{"compound": "Nb2Rh2GaBi", "space_group": "I-42d", "method": "r2SCAN+rVV10", "theoretical Eg (direct) [eV]": 0.681}
{"compound": "Ba3SrNi4O8", "space_group": "Imm2", "system": "-0.5% uniaxial strain along [001]", "method": "HSE06 hybrid DFT", "theoretical Eg (direct) [eV]": 2.970}
{"compound": "Ba2ZnO3", "space_group": "Immm", "system": "uniaxial strain ∥ [100]: -1%", "method": "HSE06 hybrid DFT", "theoretical Eg (direct) [eV]": 2.213, "elastic strain energy [meV per atom]": 0.663, "applied uniaxial stress (σ > 0 for tension) [GPa]": -1.005}
{"compound": "Na2H4InO4Cl", "space_group": "P4/nmm", "method": "HSE06 hybrid DFT", "theoretical Eg (direct) [eV]": 5.269}
{"compound": "MgIn2SnN4", "space_group": "Pmm2", "method": "r2SCAN meta-GGA", "theoretical Eg (direct) [eV]": 0.663}
{"compound": "MgSn3O4", "space_group": "I4mm", "system": "in the unit cell of CdSn3O4", "method": "HSE06+D3(BJ)", "theoretical Eg (direct) [eV]": 2.513, "mh* (harmonic average over directions) [m_e]": 1.063}
{"compound": "Rb4HfSe4", "space_group": "I-42m", "method": "DFT-LDA", "theoretical Eg (direct) [eV]": 2.025}
{"compound": "MgAu2SnS4", "space_group": "I-42m", "method": "mBJ", "theoretical Eg (direct) [eV]": 0.381}
{"compound": "Cd7HgS7Se", "space_group": "R3m", "system": "-1% uniaxial strain along [0001]", "method": "HSE06 hybrid DFT", "theoretical Eg (direct) [eV]": 1.148}
{"compound": "HfPtS3Te", "space_group": "P3m1", "system": "+4.5% strain along the [0001] axis, no transverse cell relaxation", "method": "TPSS", "theoretical Eg (direct) [eV]": 1.037}
{"compound": "silver tetrathioarsenate (Ag3AsS4)", "space_group": "Pmn2_1", "system": "shear strain of +4.5% between the [100] and [010] directions", "method": "MS-B86bl", "theoretical Eg (direct) [eV]": 0.824}
{"compound": "C34H44", "space_group": "P-1", "system": "1 GPa", "method": "HISS", "theoretical Eg (direct) [eV]": 2.296, "mh* (harmonic average over directions) [m_e]": 5.863}